r²SCAN on HSE06 geometries predicts that Al on Zr's site next to N on O's site in monoclinic ZrO2 in P21/c (charge +1, spin 1/2, on the O site with 3 Zr at a mean 2.09 Å, about C1 symmetry, nucleus: O with 3 Zr at 2.03 to 2.19 Å, 2.84 Å from the atom with the most spin) (remark: this charge is never the stable one; in a test radical the isotropic part was over 25% off the all-electron value) has an a_iso(¹⁷O) of -7.66 MHz and a uniaxial hyperfine constant b of the oxygen-17 nucleus (A∥ = a + 2b) of -3.60 MHz.
r²SCAN on HSE06 geometries predicts that a pair made of a silicon atom occupying an aluminum lattice site and a magnesium atom occupying an aluminum lattice site in corundum (Al₂O₃) (charge -1, spin 1/2, about C1 symmetry, nucleus: O with 3 Al at 1.80 to 1.92 Å, 2.34 Å from the atom with the most spin) (remark: this charge is never the stable one; in a test radical the isotropic part was over 25% off the all-electron value) has an a_iso(¹⁷O) of -108 MHz and a uniaxial hyperfine constant b of the oxygen-17 nucleus (A∥ = a + 2b) of -12.0 MHz.